Pb2HfTiO6 in Cm, neutral O vacancy (site 1 of 4), 30-atom host supercell by HLE17 → computed widest gap in the density of states around E_F 1.989 eV, computed HOMO-LUMO gap 0.445 eV
HgZn3Te4 in Pmm2, neutral interstitial F, 32-atom host supercell by LDA → computed widest gap in the density of states around E_F 0.821 eV, computed HOMO-LUMO gap 0.000 eV
WMo3Se4Te4 in Pmm2, neutral Se vacancy (next to 2 Mo and 1 W), 24-atom host supercell by DD-RSH-CAM → computed widest gap in the density of states around E_F 0.616 eV, computed HOMO-LUMO gap 0.616 eV
CdSiP2 in I-42d by SOGGA11 → computed widest gap in the density of states around E_F 0.839 eV, computed HOMO-LUMO gap 0.839 eV [lab value: band gap 2.2 eV (chalcopyrite, 0 K)]
KYTe2 in R-3m, I replacing Te, 1 out of 14 by HSE06 → computed widest gap in the density of states around E_F 2.088 eV, computed HOMO-LUMO gap 0.000 eV
In3AlAs2Sb2 in Cm, Se substituting for Sb (site 1 of 4), 1 in 8 by HSE06 → computed widest gap in the density of states around E_F 0.230 eV, computed HOMO-LUMO gap 0.000 eV
TlSnCl3 in R-3 by LDA → computed widest gap in the density of states around E_F 3.109 eV, computed HOMO-LUMO gap 3.109 eV
In2ZrF6 in P-3m1, Tl substituting for In, 25% Tl by M05-2X → computed widest gap in the density of states around E_F 6.285 eV, computed HOMO-LUMO gap 6.285 eV